Simulation summary

Compound	Space group	Theory	Energy by which the lowest direct gap exceeds the band gap with the DD-r2SCANH functional [eV]
tetragonal InAsS₄	I-4	DD-r2SCANH with spin-orbit coupling	0.44
tetragonal ScCuSi₂As₄	I-4	DD-r2SCANH with spin-orbit coupling	0.26
monoclinic Li₂MgNb₄O₈	P2/m	DD-r2SCANH with spin-orbit coupling	0.00
orthorhombic Cs₄SCl₂	Cmmm	DD-r2SCANH with spin-orbit coupling	0.19
Rb3As9P2	Pbcn	DD-r2SCANH with spin-orbit coupling	0.00
LaY3O6	Ia-3	DD-r2SCANH with spin-orbit coupling	0.07
rhombohedral bismuth sulfide	R-3m	DD-r2SCANH with spin-orbit coupling	0.00
monoclinic potassium niobate	Cc	DD-r2SCANH with spin-orbit coupling	0.20